Calculated properties

| Crystal | Space group | Theory | Remark | ω_max(Γ) [cm⁻¹] |
|---|---|---|---|---|
| Ca3PI3 | I4_132 | r2SCAN+rVV10 | without LO-TO splitting | 275 |
| Bi3O4Br | Pnna | r²SCAN | without LO-TO splitting | 643 |
| Pd2Al | Pnma | r²SCAN | without LO-TO splitting | 310 |
| zinc-blende CoN | - | r²SCAN | without LO-TO splitting | 633 |